intermetallic Sc₉Ni₂Pd (space group Immm, No. 71) was studied in hybrid DFT (HSE06), where its density of states N(E) averaged over approximately E_F ± 0.4 eV equals 0.761 states/eV per atom and its Γ-point frequency of the computational cell's topmost phonon branch equals 256.8 1/cm.
Within DFT (r2SCAN), the hafnium indium nitride Hf₃InN (space group Cmcm, No. 63) is found to have a density of states N(E) averaged over approximately E_F ± 0.4 eV of 0.460 states/eV per atom.
Within DFT (r2SCAN), MnNi2Pt9 (space group P-3m1) is found to have a density of states N(E) averaged over approximately E_F ± 0.4 eV of 0.926 states/eV per atom, a spin polarization near the Fermi level of -21.60 % and a largest local magnetic moment (spin contribution) of 4.147 μB.
Within r²SCAN+rVV10, TiNb5Al2C4 (space group P3m1) is found to have a density of states N(E) averaged over approximately E_F ± 0.4 eV of 0.301 states/eV per atom.